Simulation summary

| crystal | case | functional | remark | result |
|---|---|---|---|---|
| gas-phase abstraction Mo(PhEt)2 + CH3 → Mo(cyclo[C(CH2CH2)CHCHCHCHCH])(PhEt) + CH4 | PhEt: ethylbenzene | ωB97M-V//ωB97X-D3(BJ) | this method missed its lab check on activation energies | activation enthalpy at 298 K (from separated reactants, doublet path) 54.1 kJ/mol |
| protonolysis reaction ZrCl4 + HN(CH3)2 → Zr(N(CH3)2)Cl3 + HCl in the gas phase | - | r²SCAN-D4//ωB97X-D3(BJ) | the same calculation in ωB97M-V missed its lab check on activation energies; the saddle lies below the separated products | activation enthalpy at 298 K (from separated reactants, singlet path) 50.4 kJ/mol |
| GeH4 + NH2 → GeH3 + NH3 (abstraction, gas phase) | - | PW6B95-D3(BJ)//ωB97X-D3(BJ) | the same calculation in ωB97M-V missed its lab check on activation energies | activation enthalpy at 298 K (from separated reactants, doublet path) 2.2 kJ/mol |
| gas-phase reaction Al(CH3CH(CH3)O)(CH3)2 + SiF(OSiH3)3 → Al(CH3CH(CH3)O)(CH3)F + Si(CH3)(OSiH3)3 | second reactant: a molecular model of a fluoride; surface modeled: silica | r²SCAN-D4//ωB97X-D3(BJ) | not checked against measurements; a lower saddle may exist | activation enthalpy at 298 K (from separated reactants, singlet path) 37.3 kJ/mol |